Calculated properties

r²SCAN gives terbium aluminium borate (TbAl3(BO3)4) (space group R32) (remark: signs depend on the cell's orientation) an electronic EO coefficient r11^el of -0.73 pm/V and an electronic EO coefficient r41^el of 0.00 pm/V.